Calculated properties

Within r²SCAN, Zn5Mg2 (No. 72) is found to have an absorption of a small sphere in water (400 to 700 nm) of 6.5 μm²/μm³ and an absorption of a small sphere in water (700 to 1350 nm) of 2.5 μm²/μm³.
Within r²SCAN+rVV10, Ac2SI2 (No. 166) is found to have an absorption of a small sphere in water (400 to 700 nm) of 24 μm²/μm³ and an absorption of a small sphere in water (700 to 1350 nm) of 19 μm²/μm³.
RhYBC (No. 129) was studied in r²SCAN, where its absorption of a small sphere in water (400 to 700 nm) equals 21 μm²/μm³ and its absorption of a small sphere in water (700 to 1350 nm) equals 6.9 μm²/μm³.
NiSr2Sb2 (No. 12) was studied in r²SCAN+rVV10, where its absorption of a small sphere in water (400 to 700 nm) equals 19 μm²/μm³ and its absorption of a small sphere in water (700 to 1350 nm) equals 6.4 μm²/μm³.